compound; space group; theory; average volume per atom [A^3/atom]
Cu2ZnPbTe4 (copper zinc lead telluride); Fmm2, no. 42; PET-OMat-S (machine-learned potential); 30